r2SCAN+rVV10 run on La6As5F in C2/m finished: interband part of Im ε(ω) at a photon energy of 3 eV = 6.7, interband part of Im ε(ω) at a photon energy of 5 eV = 6.7
r2SCAN+U shifted to the HSE06 gap run on monoclinic Ca2HfVO6 in C2/m finished: calculated absorption onset relative to the band gap = 1.17 eV, lowest photon energy with direct absorption coefficient α_dir ≥ 10 μm⁻¹ = 4.45 eV, direct-transition absorption coefficient α(589 nm) = 0.00 per μm, maximum theoretical PV efficiency for a 0.5-micrometer-thick absorber (direct absorption only) = 3.5 %
HSE06 run on orthorhombic Rb2Rh3S4 in Fmmm finished: calculated electronic band gap = 1.24 eV
r2SCAN run on hexagonal CaPt6Ga4 in P-6m2 finished: interband part of Im ε(ω) at a photon energy of 3 eV = 13, interband part of Im ε(ω) at a photon energy of 5 eV = 6.8
r2SCAN run on orthorhombic NaTi2N3 in Cmcm finished: conduction-band effective mass = 0.20 m_0
r2SCAN run on orthorhombic SnB4O7 in Pmn2_1 finished: electron effective mass m_n* (density of states) = 0.67 m_0, effective density of states in the conduction band at 300 K = 1.4e+19 cm⁻³, energy separation between the two lowest conduction bands = 0.80 eV, hole effective mass = 1.7 m_0, valence-band density-of-states effective mass = 1.7 m_0, effective valence band density of states (300 K) = 5.5e+19 cm⁻³
r2SCAN+rVV10 run on orthorhombic Cs2MnGaS4 in Fddd finished: atomic volume = 30.4 Å^3/atom
r2SCAN run on monoclinic Na2MgO2 in P2_1/c finished: effective mass of electrons normal to the (100) plane = 0.39 m_0, electron effective mass along [001] = 0.40 m_0, electron effective mass along the b axis = 0.40 m_0
r2SCAN run on Sr2Cu3AgAs4 in P-4m2 finished: average QTAIM charge of Sr = 1.43 e, average QTAIM charge of Cu = 0.07 e, average QTAIM charge of Ag = -0.07 e, average QTAIM charge of As = -0.75 e
r2SCAN+rVV10 run on monoclinic C8H8Cl2CoN2S2 in C2/c finished: average QTAIM charge of N = -1.29 e, average QTAIM charge of H = 0.29 e, average QTAIM charge of Co = 1.03 e, average QTAIM charge of C = 0.08 e, average QTAIM charge of S = -0.02 e, average QTAIM charge of Cl = -0.67 e
r2SCAN + SOC run on matlockite-type SrBrF in P4/nmm finished: valence-band split-off energy = 0.50 eV, VB spin splitting = 0.00 meV, VB spin-splitting coefficient α = 0.00 eV Å, spin splitting of the conduction band = 0.00 meV, spin-splitting strength α in the conduction band = 0.00 eV Å
r2SCAN run on monoclinic CsCrO3(OH) in P2_1/c finished: atomic volume = 17.3 Å^3/atom
r2SCAN run on rhombohedral Ca2La2Pd3 in R-3m finished: hyperbolic spectral bandwidth Δ(ħω) = 0.00 eV, average interband dielectric loss factor ε″ over the 800–2500 nm band = 32
r2SCAN run on PtCuSb in Cmce finished: unscreened intraband plasma energy = 4.65 eV, lowest bare plasma energy over all polarisations = 3.28 eV, energy of the lowest-lying plasmon = 15.29 eV, localized surface plasmon resonance quality factor −ε_1/ε_2 at 633 nm = 0.55, fraction of incident sunlight absorbed by an opaque specimen = 34 %, light transmittance τ_v of a 10 nm layer = 26 %
r2SCAN run on monoclinic Mg7Pd2Ga2 in C2/m finished: incompressibility = 66 GPa
r2SCAN+rVV10 run on orthorhombic C6H4N2O7U in P2_12_12_1 finished: net spin moment = 0.00 Bohr magnetons per atom
r2SCAN+rVV10 run on triclinic C11H13N3O9Zn in P-1 finished: E_f = -0.63 eV atom⁻¹
r2SCAN+rVV10 run on C4H7NO6 in P21/c finished: E_f = -0.84 eV atom⁻¹
r2SCAN run on MgPt12In3 in P4/mmm finished: incompressibility = 216 GPa
r2SCAN run on La2Ni3RhP4 in P-4m2 finished: E_f = -1.09 eV atom⁻¹
r2SCAN run on rhombohedral Nb2V3Mo2 in R-3m finished: net spin moment = 0.00 Bohr magnetons per atom
r2SCAN+rVV10 run on orthorhombic MgHg2S3 in Imm2 finished: Pugh's ductility index (B/G) = 4.00, longitudinal wave velocity = 3.72 km/s, transverse sound velocity = 1.61 km/s, Debye-averaged speed of sound = 1.82 km/s, Debye temperature (Θ_D) = 187 K, minimum lattice thermal conductivity = 0.46 W/m·K
r2SCAN run on monoclinic HfMnAu4 in C2/m finished: single-crystal elastic constant C46 = -10.5 GPa
r2SCAN+rVV10 run on Sn4Sb2P in R-3m, 121Sb Mössbauer spectrum finished: δ_IS (Sb, rel. to InSb) = -0.75 mm/s, electric quadrupole interaction parameter eQV_zz for antimony = -1.24 mm/s, EFG tensor eigenvalue V_zz for Sb = 2.84 ×10²¹ V/m², (V_xx − V_yy)/V_zz at the Sb site = 0.00
r2SCAN+U+rVV10 run on triclinic NaHg2MnCl8 in P-1 finished: net spin moment = 0.33 Bohr magnetons per atom
HSE06 run on K5NaCe2(SO4)6 in C2/m finished: calculated E_g (direct) = 4.83 eV
r2SCAN run on SmH2 in Fm-3m finished: interband part of Im ε(ω) at a photon energy of 3 eV = 8.3, interband part of Im ε(ω) at a photon energy of 5 eV = 6.0
r2SCAN+U+rVV10 run on monoclinic RbCuMoCl6 in C2 finished: electron effective mass along the b axis = 12 m_0, m_e* at 8° from [101] = 19 m_0
r2SCAN run on monoclinic La5Pt2 in C2/c finished: first-neighbor distance r(La–Pt) = 2.92 angstrom
r2SCAN run on tetragonal NbNiIrAl in I-4m2 finished: E_f = -0.62 eV atom⁻¹
r2SCAN run on tetragonal Cs2Al2GeSi in P4mm finished: average QTAIM charge of Cs = 0.65 e, average QTAIM charge of Al = 1.59 e, average QTAIM charge of Ge = -2.17 e, average QTAIM charge of Si = -2.31 e
r2SCAN run on monoclinic Sr12Au5N2 in C2/m finished: number of electrons in occupied 5d states per Au atom = 9.9, occupied Au 5d band center relative to the Fermi level = -4.90 eV, number of electrons in occupied 2p states per N atom = 4.9, occupied N 2p band center relative to the Fermi level = -2.24 eV